Computed values

formula & symmetry & case & functional & remark & result \\
\hline
Hg$_4$CdTe$_5$ & No. 82 & substitutional arsenic on the tellurium site (As$_\text{Te}$) (next to 4 Hg), substitution level 1/15 & PBEsol & - & calculated HOMO-LUMO energy gap ΔE$_{HL}$ 0.000 eV \\
SnZnNi$_6$ & No. 187 & neutral zinc-on-nickel antisite (Zn$_\text{Ni}$) (site 1 of 2), periodic cell with 24 atoms & r2SCAN & - & D(E) averaged from about 0.4 eV below to about 0.4 eV above E$_F$ 0.861 states/eV per atom; maximum atom-resolved spin moment 0.221 μ_B \\
Cu$_3$Pt & No. 12 & - & r2SCAN & - & D(E) averaged from about 0.4 eV below to about 0.4 eV above E$_F$ 0.299 states/eV per atom \\
ZnBa & No. 221 & - & PBEsol & - & E$_f$ -0.14 eV per atom \\
InZnHf$_4$N$_2$ & No. 187 & - & LDA & - & D(E) averaged from about 0.4 eV below to about 0.4 eV above E$_F$ 0.335 states/eV per atom \\
Pd10Sn2Te3Se & Amm2 & - & rev-vdW-DF2 & - & D(E) averaged from about 0.4 eV below to about 0.4 eV above E$_F$ 0.432 states/eV per atom; mixing energy relative to Pd$_5$SnTe$_2$ and Pd$_5$SnSe$_2$ in the I4/mmm structure -0.243 meV/atom \\
AlPt$_4$La$_2$Ge$_3$ & No. 115 & neutral platinum-site vacancy (V$_\text{Pt}$) (site 1 of 3), 30-atom simulation cell, with respect to the elemental phases & r²SCAN+SOC & doubtful: it includes the strain energy of another functional's geometry & E$_{form}$ 1.21 eV \\
Sn$_2$Ge$_3$ & No. 12 & - & PBEsol & - & lattice constant a 7.369 Å; length of lattice vector b 4.263 Å; cell length c 17.69 Å \\